Calculated properties

Crystal & Space group & Theory & Volume [Å³/atom] \\
\hline
Ta4W5 & P-3m1, trigonal & EAM (force field) & 16.7 \\